{"compound": "Al0.43Si0.31La0.26O1.655 glass", "method": "r2SCAN with HSE06's shift", "remark": "a learned potential made the glass", "index of refraction (n) for 633 nm light": 1.738}